Relaxed structures from a DFT study of SiH2Cl2 adsorbed on hydroxylated α-Al2O3(1-102), with 4.1 terminal OH and 4.1 bridging OH per nm²

They can include metastable forms and reference structures, such as a clean host or a free molecule. Learned potentials proposed many of the starting structures, and made any amorphous part.

A slab (Al60Cl2H22O100Si), relaxed in r2SCAN+rVV10 with the first 65 atoms held:
185
Lattice="10.7983 0 0 0.6738 11.2722 0 0 0 34" pbc="T T F"
H 9.309 0.597 5
H 5.128 2.852 5.002
H 0.938 5.106 5
H 7.551 7.364 5.001
H 3.372 9.616 5.002
O 9.184 0.006 5.743
O 5 2.26 5.744
O 0.815 4.515 5.743
O 7.428 6.771 5.744
O 3.245 9.024 5.744
H 6.199 1.309 6.363
H 2.016 3.564 6.362
H 8.631 5.818 6.363
H 4.444 8.073 6.362
H 11.059 10.328 6.363
O 6.59 0.655 7.027
O 2.405 2.909 7.026
O 9.019 5.164 7.027
O 4.834 7.418 7.027
O 0.65 9.673 7.026
O 1.938 0.255 7.116
O 8.552 2.51 7.116
O 4.368 4.764 7.116
O 10.981 7.018 7.116
O 6.796 9.273 7.116
Al 8.48 0.653 7.254
Al 4.296 2.907 7.255
Al 10.91 5.162 7.255
Al 6.725 7.416 7.255
Al 2.541 9.671 7.255
Al 1.013 1.689 7.575
Al 7.627 3.944 7.575
Al 3.443 6.198 7.575
Al 10.056 8.452 7.575
Al 5.872 10.707 7.576
O 10.252 0.896 8.113
O 4.387 1.123 8.067
O 6.068 3.151 8.114
O 0.202 3.378 8.067
O 1.883 5.405 8.114
O 6.816 5.633 8.067
O 8.497 7.659 8.114
O 2.631 7.887 8.067
O 4.312 9.914 8.114
O 9.245 10.141 8.067
Al 2.867 0.288 8.807
Al 9.481 2.543 8.807
Al 5.297 4.797 8.807
Al 1.112 7.052 8.807
Al 7.726 9.306 8.807
Al 6.195 1.466 8.877
Al 2.01 3.721 8.877
Al 8.624 5.976 8.878
Al 4.439 8.23 8.877
Al 11.053 10.484 8.877
O 7.992 1.322 9.22
O 1.819 1.793 9.235
O 3.807 3.576 9.22
O 8.433 4.047 9.235
O 10.421 5.831 9.22
O 4.249 6.301 9.235
O 6.236 8.085 9.22
O 10.862 8.556 9.235
O 2.051 10.34 9.22
O 6.678 10.811 9.236
O 10.095 2.156 10.532
O 5.905 4.418 10.543
O 1.727 6.662 10.54
O 8.338 8.912 10.537
O 4.158 11.167 10.533
O 5.495 1.734 10.556
O 1.311 3.982 10.557
O 7.918 6.229 10.558
O 3.74 8.475 10.559
O 10.351 10.738 10.553
Al 8.588 0.923 10.899
Al 1.105 2.06 10.927
Al 4.406 3.193 10.904
Al 7.712 4.319 10.929
Al 11.019 5.436 10.903
Al 3.533 6.569 10.926
Al 6.83 7.685 10.904
Al 10.151 8.82 10.93
Al 2.651 9.933 10.898
Al 5.967 11.075 10.931
O 7.098 0.089 11.619
O 1.235 0.343 11.598
O 2.917 2.354 11.623
O 7.844 2.608 11.605
O 9.524 4.606 11.63
O 3.665 4.87 11.637
O 10.275 7.111 11.617
O 1.16 9.104 11.625
O 6.083 9.357 11.622
O 5.34 6.862 11.664
Al 3.04 0.638 12.294
Al 6.353 1.785 12.327
Al 9.649 2.893 12.304
Al 2.166 4.026 12.343
Al 8.786 6.277 12.344
Al 1.276 7.4 12.327
Al 7.905 9.648 12.305
Al 11.211 10.789 12.327
Al 5.465 5.153 12.358
Al 4.604 8.524 12.364
O 4.85 0.549 12.676
O 9.45 0.976 12.671
O 0.661 2.791 12.687
O 5.267 3.251 12.698
O 7.273 5.053 12.718
O 1.086 5.488 12.691
O 3.093 7.306 12.71
O 7.684 7.726 12.679
O 9.713 9.55 12.694
O 3.513 9.974 12.678
O 2.313 0.899 13.97
O 6.955 1.369 13.996
O 8.934 3.157 13.999
O 2.769 3.632 14.016
O 9.379 5.893 14.021
O 0.622 7.656 14.043
O 7.171 9.907 13.978
O 1.013 10.386 13.996
O 4.777 5.441 14.118
O 5.175 8.087 14.125
Al 2.789 10.236 14.346
Al 5.483 0.163 14.391
Al 8.745 1.232 14.352
Al 1.26 2.385 14.409
Al 4.561 3.492 14.385
Al 7.898 4.657 14.441
Al 0.387 5.766 14.382
Al 3.65 6.892 14.409
Al 7.017 7.969 14.372
Al 10.355 9.147 14.426
O 4.69 1.791 15.083
O 0.498 4.044 15.079
O 8.81 8.332 15.116
O 4.623 10.612 15.072
O 9.547 10.825 15.101
O 10.543 1.568 15.16
O 6.383 3.785 15.195
O 2.222 6.057 15.222
O 7.114 6.304 15.162
O 2.98 8.554 15.172
Al 3.14 1.001 15.62
Al 8.008 10.014 15.625
Al 9.747 3.263 15.662
Al 5.667 5.403 15.847
Al 1.407 7.776 15.852
Al 4.764 8.959 15.917
Al 6.45 2.005 15.992
Al 2.238 4.242 15.955
Al 8.908 6.566 15.976
Al 11.303 11.062 15.976
O 6.388 0.157 16.081
O 2.187 2.403 16.087
O 8.825 4.7 16.119
O 11.214 9.226 16.096
O 8.342 2.039 16.214
O 4.133 4.238 16.225
O 10.778 6.515 16.201
O 6.623 8.779 16.18
O 2.412 11.05 16.161
O 4.598 6.93 16.435
H 8.741 1.388 16.875
H 4.475 3.559 16.891
H 11.118 5.848 16.876
H 7.11 8.164 16.861
H 2.84 10.46 16.854
O 4.25 9.761 17.421
O 9.952 0.446 17.491
O 5.632 2.492 17.488
O 1.442 4.758 17.465
O 8.319 7.39 17.454
Si 4.204 6.641 18.047
Cl 6.213 5.354 18.111
Cl 2.167 7.696 18.074
H 5.527 1.841 18.182
H 1.343 4.124 18.175
H 8.033 6.833 18.181
H 10.498 11.123 18.23
H 4.211 9.367 18.29
H 3.544 5.433 18.519
H 4.785 7.596 19

A slab (Al60Cl2H22O100Si), relaxed in r2SCAN+rVV10 with the first 65 atoms held:
185
Lattice="10.7983 0 0 0.6738 11.2722 0 0 0 34" pbc="T T F"
H 9.309 0.597 5
H 5.128 2.852 5.002
H 0.938 5.106 5
H 7.551 7.364 5.001
H 3.372 9.616 5.002
O 9.184 0.006 5.743
O 5 2.26 5.744
O 0.815 4.515 5.743
O 7.428 6.771 5.744
O 3.245 9.024 5.744
H 6.199 1.309 6.363
H 2.016 3.564 6.362
H 8.631 5.818 6.363
H 4.444 8.073 6.362
H 11.059 10.328 6.363
O 6.59 0.655 7.027
O 2.405 2.909 7.026
O 9.019 5.164 7.027
O 4.834 7.418 7.027
O 0.65 9.673 7.026
O 1.938 0.255 7.116
O 8.552 2.51 7.116
O 4.368 4.764 7.116
O 10.981 7.018 7.116
O 6.796 9.273 7.116
Al 8.48 0.653 7.254
Al 4.296 2.907 7.255
Al 10.91 5.162 7.255
Al 6.725 7.416 7.255
Al 2.541 9.671 7.255
Al 1.013 1.689 7.575
Al 7.627 3.944 7.575
Al 3.443 6.198 7.575
Al 10.056 8.452 7.575
Al 5.872 10.707 7.576
O 10.252 0.896 8.113
O 4.387 1.123 8.067
O 6.068 3.151 8.114
O 0.202 3.378 8.067
O 1.883 5.405 8.114
O 6.816 5.633 8.067
O 8.497 7.659 8.114
O 2.631 7.887 8.067
O 4.312 9.914 8.114
O 9.245 10.141 8.067
Al 2.867 0.288 8.807
Al 9.481 2.543 8.807
Al 5.297 4.797 8.807
Al 1.112 7.052 8.807
Al 7.726 9.306 8.807
Al 6.195 1.466 8.877
Al 2.01 3.721 8.877
Al 8.624 5.976 8.878
Al 4.439 8.23 8.877
Al 11.053 10.484 8.877
O 7.992 1.322 9.22
O 1.819 1.793 9.235
O 3.807 3.576 9.22
O 8.433 4.047 9.235
O 10.421 5.831 9.22
O 4.249 6.301 9.235
O 6.236 8.085 9.22
O 10.862 8.556 9.235
O 2.051 10.34 9.22
O 6.678 10.811 9.236
O 10.094 2.156 10.534
O 5.907 4.405 10.543
O 1.731 6.663 10.537
O 8.339 8.917 10.536
O 4.159 11.173 10.537
O 5.491 1.722 10.562
O 1.309 3.979 10.556
O 7.917 6.229 10.558
O 3.739 8.483 10.558
O 10.351 10.74 10.554
Al 8.587 0.924 10.899
Al 1.105 2.063 10.927
Al 4.406 3.188 10.906
Al 7.711 4.317 10.931
Al 11.016 5.436 10.901
Al 3.542 6.566 10.934
Al 6.828 7.684 10.902
Al 10.148 8.82 10.929
Al 2.652 9.939 10.899
Al 5.966 11.075 10.929
O 7.095 0.096 11.636
O 1.234 0.349 11.606
O 2.914 2.35 11.627
O 7.842 2.603 11.612
O 9.523 4.606 11.626
O 3.665 4.857 11.624
O 5.343 6.852 11.636
O 10.274 7.111 11.607
O 1.161 9.111 11.626
O 6.087 9.366 11.609
Al 3.038 0.639 12.302
Al 6.35 1.776 12.337
Al 9.648 2.9 12.303
Al 2.171 4.029 12.339
Al 8.782 6.28 12.34
Al 1.294 7.398 12.308
Al 4.598 8.529 12.346
Al 7.896 9.648 12.307
Al 11.217 10.786 12.328
Al 5.465 5.148 12.352
O 4.846 0.548 12.714
O 9.454 0.974 12.669
O 0.658 2.796 12.694
O 5.267 3.227 12.709
O 7.274 5.05 12.716
O 1.077 5.484 12.678
O 3.101 7.298 12.71
O 7.691 7.735 12.682
O 9.707 9.562 12.696
O 3.512 9.994 12.68
O 2.33 0.906 13.996
O 6.964 1.377 14.029
O 8.93 3.161 13.999
O 2.761 3.628 14.017
O 9.374 5.889 14.017
O 0.57 7.673 13.993
O 5.201 8.141 14.019
O 7.181 9.924 13.994
O 1.012 10.4 14.012
O 4.788 5.397 14.065
Al 8.791 1.223 14.345
Al 5.436 0.112 14.424
Al 1.275 2.403 14.415
Al 4.565 3.529 14.399
Al 0.366 5.756 14.352
Al 6.984 7.97 14.369
Al 10.323 9.168 14.422
Al 2.805 10.241 14.356
Al 7.873 4.682 14.456
Al 3.74 6.889 14.456
O 0.496 4.059 15.101
O 8.806 8.34 15.147
O 2.932 8.575 15.125
O 9.549 10.819 15.117
O 10.559 1.571 15.152
O 4.706 1.812 15.188
O 6.375 3.79 15.231
O 2.175 6.084 15.161
O 7.121 6.305 15.161
O 4.609 10.595 15.17
Al 9.745 3.271 15.649
Al 7.998 10 15.647
Al 3.115 1.011 15.656
Al 1.383 7.773 15.655
Al 6.538 2.023 15.803
Al 2.212 4.309 15.95
Al 5.605 5.53 15.932
Al 8.894 6.569 16.001
Al 4.704 8.806 15.997
Al 11.324 11.054 15.98
O 6.391 0.169 16.111
O 2.184 2.441 16.114
O 8.834 4.701 16.125
O 4.596 6.981 16.123
O 11.248 9.208 16.113
O 8.372 2.034 16.201
O 4.082 4.292 16.189
O 10.781 6.559 16.199
O 6.607 8.803 16.205
O 2.409 11.064 16.212
H 8.805 1.361 16.853
H 0.364 5.908 16.873
H 7.061 8.162 16.871
H 2.811 10.413 16.877
H 4.293 3.753 16.964
O 9.925 0.475 17.465
O 1.537 4.935 17.48
O 8.255 7.314 17.49
O 4.021 9.504 17.496
H 5.873 1.122 17.681
O 5.983 2.104 17.695
Cl 6.113 5.15 18.126
H 7.885 6.706 18.138
H 1.403 4.353 18.228
H 10.391 11.201 18.224
H 3.922 8.939 18.263
H 8.118 3.213 18.786
Si 6.844 2.563 19.09
Cl 7.344 0.681 19.834
H 5.962 3.134 20.109

A slab (Al60Cl2H22O100Si), relaxed in r2SCAN+rVV10 with the first 65 atoms held:
185
Lattice="10.7983 0 0 0.6738 11.2722 0 0 0 34" pbc="T T F"
H 9.309 0.597 5
H 5.128 2.852 5.002
H 0.938 5.106 5
H 7.551 7.364 5.001
H 3.372 9.616 5.002
O 9.184 0.006 5.743
O 5 2.26 5.744
O 0.815 4.515 5.743
O 7.428 6.771 5.744
O 3.245 9.024 5.744
H 6.199 1.309 6.363
H 2.016 3.564 6.362
H 8.631 5.818 6.363
H 4.444 8.073 6.362
H 11.059 10.328 6.363
O 6.59 0.655 7.027
O 2.405 2.909 7.026
O 9.019 5.164 7.027
O 4.834 7.418 7.027
O 0.65 9.673 7.026
O 1.938 0.255 7.116
O 8.552 2.51 7.116
O 4.368 4.764 7.116
O 10.981 7.018 7.116
O 6.796 9.273 7.116
Al 8.48 0.653 7.254
Al 4.296 2.907 7.255
Al 10.91 5.162 7.255
Al 6.725 7.416 7.255
Al 2.541 9.671 7.255
Al 1.013 1.689 7.575
Al 7.627 3.944 7.575
Al 3.443 6.198 7.575
Al 10.056 8.452 7.575
Al 5.872 10.707 7.576
O 10.252 0.896 8.113
O 4.387 1.123 8.067
O 6.068 3.151 8.114
O 0.202 3.378 8.067
O 1.883 5.405 8.114
O 6.816 5.633 8.067
O 8.497 7.659 8.114
O 2.631 7.887 8.067
O 4.312 9.914 8.114
O 9.245 10.141 8.067
Al 2.867 0.288 8.807
Al 9.481 2.543 8.807
Al 5.297 4.797 8.807
Al 1.112 7.052 8.807
Al 7.726 9.306 8.807
Al 6.195 1.466 8.877
Al 2.01 3.721 8.877
Al 8.624 5.976 8.878
Al 4.439 8.23 8.877
Al 11.053 10.484 8.877
O 7.992 1.322 9.22
O 1.819 1.793 9.235
O 3.807 3.576 9.22
O 8.433 4.047 9.235
O 10.421 5.831 9.22
O 4.249 6.301 9.235
O 6.236 8.085 9.22
O 10.862 8.556 9.235
O 2.051 10.34 9.22
O 6.678 10.811 9.236
O 10.095 2.156 10.533
O 5.904 4.418 10.543
O 1.728 6.662 10.539
O 8.338 8.913 10.536
O 4.158 11.166 10.534
O 5.495 1.734 10.556
O 1.311 3.981 10.557
O 7.918 6.228 10.557
O 3.74 8.475 10.559
O 10.351 10.739 10.553
Al 8.587 0.925 10.899
Al 1.104 2.061 10.927
Al 4.406 3.194 10.906
Al 7.711 4.319 10.929
Al 11.018 5.434 10.903
Al 3.535 6.568 10.926
Al 6.83 7.684 10.903
Al 10.151 8.821 10.929
Al 2.65 9.934 10.898
Al 5.967 11.077 10.932
O 7.097 0.089 11.618
O 1.236 0.343 11.6
O 2.915 2.353 11.623
O 7.844 2.608 11.607
O 9.524 4.605 11.63
O 3.665 4.871 11.637
O 10.275 7.111 11.615
O 1.161 9.105 11.624
O 6.082 9.357 11.621
O 5.34 6.862 11.664
Al 3.039 0.639 12.296
Al 6.352 1.788 12.329
Al 9.648 2.893 12.31
Al 2.167 4.025 12.345
Al 8.785 6.274 12.342
Al 1.276 7.399 12.321
Al 7.904 9.649 12.302
Al 11.211 10.791 12.328
Al 5.465 5.152 12.364
Al 4.604 8.524 12.359
O 4.849 0.551 12.679
O 9.45 0.977 12.674
O 0.66 2.791 12.69
O 5.264 3.251 12.7
O 7.274 5.052 12.717
O 1.085 5.487 12.69
O 3.094 7.307 12.709
O 7.685 7.726 12.676
O 9.713 9.553 12.691
O 3.515 9.973 12.682
O 2.312 0.893 13.976
O 6.955 1.366 13.994
O 8.936 3.154 14.009
O 2.769 3.63 14.013
O 9.377 5.892 14.017
O 0.62 7.661 14.033
O 7.172 9.906 13.973
O 1.015 10.389 13.998
O 4.78 5.442 14.122
O 5.178 8.088 14.122
Al 2.791 10.238 14.348
Al 5.489 0.166 14.39
Al 8.742 1.239 14.356
Al 1.26 2.387 14.414
Al 4.562 3.505 14.394
Al 7.891 4.655 14.446
Al 0.38 5.76 14.378
Al 3.653 6.878 14.402
Al 7.026 7.964 14.37
Al 10.352 9.153 14.421
O 4.695 1.795 15.097
O 0.501 4.047 15.088
O 8.816 8.332 15.11
O 4.628 10.616 15.084
O 9.547 10.827 15.101
O 10.537 1.568 15.171
O 6.38 3.785 15.19
O 2.222 6.066 15.218
O 7.109 6.304 15.165
O 2.982 8.555 15.179
Al 3.144 1.008 15.621
Al 8.008 10.013 15.621
Al 9.75 3.265 15.684
Al 1.393 7.77 15.811
Al 5.67 5.395 15.897
Al 4.781 8.935 15.873
Al 6.43 2.001 16.01
Al 2.229 4.234 15.976
Al 8.908 6.563 15.975
Al 11.294 11.065 15.981
O 6.384 0.151 16.079
O 2.183 2.398 16.078
O 8.827 4.704 16.115
O 11.219 9.226 16.093
O 8.325 2.046 16.241
O 4.119 4.233 16.23
O 10.775 6.521 16.189
O 6.636 8.781 16.176
O 2.419 11.045 16.181
O 4.601 6.937 16.442
H 8.727 1.386 16.891
H 4.49 3.523 16.87
H 11.139 5.836 16.856
H 7.141 8.152 16.856
H 2.796 10.441 16.87
O 1.3 4.707 17.432
O 8.3 7.397 17.447
O 9.937 0.435 17.493
O 5.507 2.417 17.478
O 4.234 9.499 17.469
Si 4.087 6.815 18.032
H 4.903 9.95 17.991
Cl 6.319 5.26 18.095
H 7.971 6.817 18.139
Cl 2.099 7.695 18.108
H 5.934 2.87 18.208
H 10.505 11.13 18.25
H 1.666 4.795 18.311
H 3.636 5.483 18.43
H 4.817 7.56 19.054

A slab (Al60Cl2H22O100Si), relaxed in r2SCAN+rVV10 with the first 65 atoms held:
185
Lattice="10.7983 0 0 0.6738 11.2722 0 0 0 34" pbc="T T F"
H 9.309 0.597 5
H 5.128 2.852 5.002
H 0.938 5.106 5
H 7.551 7.364 5.001
H 3.372 9.616 5.002
O 9.184 0.006 5.743
O 5 2.26 5.744
O 0.815 4.515 5.743
O 7.428 6.771 5.744
O 3.245 9.024 5.744
H 6.199 1.309 6.363
H 2.016 3.564 6.362
H 8.631 5.818 6.363
H 4.444 8.073 6.362
H 11.059 10.328 6.363
O 6.59 0.655 7.027
O 2.405 2.909 7.026
O 9.019 5.164 7.027
O 4.834 7.418 7.027
O 0.65 9.673 7.026
O 1.938 0.255 7.116
O 8.552 2.51 7.116
O 4.368 4.764 7.116
O 10.981 7.018 7.116
O 6.796 9.273 7.116
Al 8.48 0.653 7.254
Al 4.296 2.907 7.255
Al 10.91 5.162 7.255
Al 6.725 7.416 7.255
Al 2.541 9.671 7.255
Al 1.013 1.689 7.575
Al 7.627 3.944 7.575
Al 3.443 6.198 7.575
Al 10.056 8.452 7.575
Al 5.872 10.707 7.576
O 10.252 0.896 8.113
O 4.387 1.123 8.067
O 6.068 3.151 8.114
O 0.202 3.378 8.067
O 1.883 5.405 8.114
O 6.816 5.633 8.067
O 8.497 7.659 8.114
O 2.631 7.887 8.067
O 4.312 9.914 8.114
O 9.245 10.141 8.067
Al 2.867 0.288 8.807
Al 9.481 2.543 8.807
Al 5.297 4.797 8.807
Al 1.112 7.052 8.807
Al 7.726 9.306 8.807
Al 6.195 1.466 8.877
Al 2.01 3.721 8.877
Al 8.624 5.976 8.878
Al 4.439 8.23 8.877
Al 11.053 10.484 8.877
O 7.992 1.322 9.22
O 1.819 1.793 9.235
O 3.807 3.576 9.22
O 8.433 4.047 9.235
O 10.421 5.831 9.22
O 4.249 6.301 9.235
O 6.236 8.085 9.22
O 10.862 8.556 9.235
O 2.051 10.34 9.22
O 6.678 10.811 9.236
O 10.095 2.155 10.532
O 5.904 4.418 10.542
O 1.728 6.662 10.54
O 8.339 8.913 10.536
O 4.157 11.166 10.533
O 5.494 1.734 10.555
O 1.311 3.981 10.557
O 7.918 6.229 10.557
O 3.739 8.475 10.56
O 10.352 10.738 10.553
Al 8.587 0.924 10.898
Al 1.105 2.061 10.927
Al 4.407 3.194 10.905
Al 7.71 4.319 10.928
Al 11.019 5.435 10.903
Al 3.534 6.568 10.926
Al 6.83 7.684 10.903
Al 10.152 8.82 10.929
Al 2.651 9.934 10.898
Al 5.966 11.076 10.931
O 7.097 0.089 11.616
O 1.236 0.343 11.6
O 2.916 2.354 11.623
O 7.844 2.608 11.604
O 9.525 4.605 11.628
O 3.664 4.871 11.637
O 10.276 7.111 11.616
O 1.161 9.105 11.625
O 6.082 9.357 11.62
O 5.339 6.862 11.663
Al 3.039 0.639 12.296
Al 6.352 1.788 12.326
Al 9.648 2.893 12.305
Al 2.168 4.025 12.344
Al 8.785 6.275 12.34
Al 1.277 7.398 12.323
Al 7.905 9.649 12.3
Al 11.212 10.79 12.327
Al 5.465 5.154 12.362
Al 4.603 8.524 12.359
O 4.848 0.551 12.677
O 9.45 0.975 12.671
O 0.66 2.791 12.688
O 5.265 3.252 12.698
O 7.274 5.053 12.714
O 1.086 5.488 12.69
O 3.094 7.306 12.712
O 7.685 7.725 12.675
O 9.714 9.552 12.691
O 3.514 9.974 12.68
O 2.311 0.898 13.976
O 6.953 1.364 13.99
O 8.931 3.153 14
O 2.77 3.631 14.016
O 9.377 5.893 14.016
O 0.62 7.658 14.038
O 7.172 9.906 13.971
O 1.016 10.389 13.999
O 4.782 5.443 14.119
O 5.178 8.089 14.121
Al 2.793 10.239 14.348
Al 5.487 0.165 14.387
Al 8.738 1.235 14.35
Al 1.258 2.389 14.412
Al 4.569 3.507 14.393
Al 7.888 4.656 14.441
Al 0.38 5.759 14.377
Al 3.656 6.879 14.408
Al 7.024 7.964 14.368
Al 10.352 9.151 14.421
O 4.694 1.795 15.094
O 0.498 4.044 15.078
O 8.816 8.331 15.108
O 4.627 10.617 15.076
O 9.546 10.827 15.099
O 10.536 1.568 15.165
O 6.386 3.784 15.185
O 2.22 6.064 15.224
O 7.11 6.304 15.163
O 2.983 8.556 15.179
Al 3.144 1.011 15.62
Al 8.007 10.012 15.618
Al 9.744 3.263 15.664
Al 1.397 7.773 15.819
Al 5.674 5.394 15.903
Al 4.782 8.938 15.876
Al 6.43 2.001 16.009
Al 2.245 4.241 15.961
Al 8.902 6.564 15.972
Al 11.296 11.064 15.976
O 6.384 0.151 16.075
O 2.18 2.402 16.086
O 8.832 4.703 16.111
O 11.216 9.227 16.092
O 8.325 2.044 16.232
O 4.133 4.229 16.216
O 10.773 6.519 16.195
O 6.636 8.782 16.174
O 2.42 11.047 16.179
O 4.598 6.939 16.44
H 8.729 1.386 16.883
H 4.494 3.521 16.862
H 11.115 5.851 16.87
H 7.141 8.153 16.854
H 2.803 10.446 16.87
O 8.301 7.398 17.445
O 9.945 0.44 17.491
O 5.51 2.413 17.478
O 1.433 4.771 17.456
O 4.239 9.528 17.462
Si 4.068 6.815 18.031
H 4.91 9.973 17.985
Cl 6.341 5.247 18.089
H 7.963 6.82 18.135
Cl 2.1 7.722 18.102
H 5.933 2.886 18.198
H 1.377 4.178 18.206
H 10.494 11.122 18.235
H 3.634 5.485 18.43
H 4.821 7.575 19.027

A slab (Al60Cl2H22O100Si), relaxed in r2SCAN+rVV10 with the first 65 atoms held:
185
Lattice="10.7983 0 0 0.6738 11.2722 0 0 0 34" pbc="T T F"
H 9.309 0.597 5
H 5.128 2.852 5.002
H 0.938 5.106 5
H 7.551 7.364 5.001
H 3.372 9.616 5.002
O 9.184 0.006 5.743
O 5 2.26 5.744
O 0.815 4.515 5.743
O 7.428 6.771 5.744
O 3.245 9.024 5.744
H 6.199 1.309 6.363
H 2.016 3.564 6.362
H 8.631 5.818 6.363
H 4.444 8.073 6.362
H 11.059 10.328 6.363
O 6.59 0.655 7.027
O 2.405 2.909 7.026
O 9.019 5.164 7.027
O 4.834 7.418 7.027
O 0.65 9.673 7.026
O 1.938 0.255 7.116
O 8.552 2.51 7.116
O 4.368 4.764 7.116
O 10.981 7.018 7.116
O 6.796 9.273 7.116
Al 8.48 0.653 7.254
Al 4.296 2.907 7.255
Al 10.91 5.162 7.255
Al 6.725 7.416 7.255
Al 2.541 9.671 7.255
Al 1.013 1.689 7.575
Al 7.627 3.944 7.575
Al 3.443 6.198 7.575
Al 10.056 8.452 7.575
Al 5.872 10.707 7.576
O 10.252 0.896 8.113
O 4.387 1.123 8.067
O 6.068 3.151 8.114
O 0.202 3.378 8.067
O 1.883 5.405 8.114
O 6.816 5.633 8.067
O 8.497 7.659 8.114
O 2.631 7.887 8.067
O 4.312 9.914 8.114
O 9.245 10.141 8.067
Al 2.867 0.288 8.807
Al 9.481 2.543 8.807
Al 5.297 4.797 8.807
Al 1.112 7.052 8.807
Al 7.726 9.306 8.807
Al 6.195 1.466 8.877
Al 2.01 3.721 8.877
Al 8.624 5.976 8.878
Al 4.439 8.23 8.877
Al 11.053 10.484 8.877
O 7.992 1.322 9.22
O 1.819 1.793 9.235
O 3.807 3.576 9.22
O 8.433 4.047 9.235
O 10.421 5.831 9.22
O 4.249 6.301 9.235
O 6.236 8.085 9.22
O 10.862 8.556 9.235
O 2.051 10.34 9.22
O 6.678 10.811 9.236
O 10.094 2.148 10.542
O 5.913 4.41 10.534
O 1.724 6.664 10.537
O 8.341 8.919 10.54
O 4.157 11.174 10.533
O 5.493 1.723 10.556
O 1.304 3.974 10.558
O 7.923 6.232 10.559
O 3.738 8.486 10.555
O 10.35 10.737 10.562
Al 8.586 0.923 10.902
Al 1.103 2.059 10.93
Al 4.403 3.183 10.9
Al 7.723 4.313 10.931
Al 11.011 5.432 10.901
Al 3.533 6.571 10.928
Al 6.839 7.694 10.905
Al 10.145 8.822 10.93
Al 2.649 9.941 10.899
Al 5.968 11.074 10.931
O 7.1 0.091 11.631
O 1.231 0.347 11.61
O 2.91 2.353 11.629
O 7.848 2.6 11.614
O 9.525 4.596 11.63
O 3.658 4.86 11.607
O 5.344 6.86 11.626
O 10.271 7.112 11.609
O 1.156 9.114 11.636
O 6.095 9.367 11.617
Al 3.044 0.642 12.301
Al 6.348 1.773 12.332
Al 9.649 2.887 12.322
Al 2.167 4.03 12.335
Al 5.473 5.151 12.304
Al 8.779 6.282 12.343
Al 1.279 7.397 12.309
Al 4.609 8.53 12.338
Al 7.896 9.657 12.339
Al 11.213 10.786 12.341
O 4.85 0.534 12.697
O 9.454 0.967 12.7
O 0.659 2.796 12.714
O 5.26 3.233 12.671
O 7.277 5.045 12.702
O 1.075 5.482 12.681
O 3.09 7.307 12.698
O 7.699 7.742 12.693
O 9.709 9.566 12.723
O 3.516 9.992 12.668
O 2.323 0.914 13.994
O 6.945 1.381 14.002
O 8.951 3.136 14.029
O 2.756 3.641 14.022
O 4.752 5.417 13.995
O 9.379 5.869 14.01
O 0.553 7.665 13.997
O 5.2 8.145 14.019
O 7.226 9.917 14.047
O 1.03 10.414 14.028
Al 4.554 3.507 14.344
Al 2.85 10.242 14.342
Al 5.493 0.118 14.423
Al 8.722 1.223 14.367
Al 1.28 2.421 14.441
Al 7.896 4.656 14.434
Al 0.364 5.734 14.361
Al 3.707 6.915 14.424
Al 7.013 8.03 14.393
Al 10.263 9.13 14.45
O 4.673 1.823 15.087
O 7.117 6.312 15.128
O 2.932 8.564 15.107
O 4.618 10.589 15.149
O 10.566 1.568 15.234
O 6.36 3.833 15.156
O 0.509 4.057 15.152
O 2.173 6.087 15.153
O 8.796 8.316 15.209
O 9.571 10.841 15.201
Al 3.149 1.014 15.636
Al 1.377 7.761 15.645
Al 9.755 3.263 15.714
Al 5.564 5.525 15.667
Al 11.396 11.015 15.817
Al 6.384 2.062 15.937
Al 8.005 10.03 15.904
Al 2.289 4.317 15.984
Al 8.852 6.532 16.023
Al 4.703 8.795 15.969
O 6.331 0.224 16.091
O 2.211 2.441 16.136
O 8.803 4.684 16.105
O 4.61 6.945 16.112
O 11.261 9.197 16.098
O 8.283 2.046 16.188
O 4.169 4.302 16.201
O 10.761 6.558 16.23
O 6.563 8.777 16.221
O 2.441 11.059 16.194
H 2.837 10.383 16.849
H 8.454 1.417 16.9
H 4.553 3.647 16.87
H 0.38 5.918 16.886
H 6.94 8.089 16.872
O 5.726 2.684 17.481
O 1.663 5.035 17.492
O 8.01 7.014 17.515
O 3.97 9.459 17.471
O 10.314 0.17 17.652
H 10.18 10.848 17.941
H 5.597 2.063 18.199
H 8.47 7.524 18.184
H 3.851 8.865 18.213
Cl 8.637 10.006 18.164
H 1.564 4.501 18.278
Cl 10.181 3.054 18.45
H 1.637 1.241 18.643
Si 0.18 1.17 18.782
H 10.504 0.746 20.109
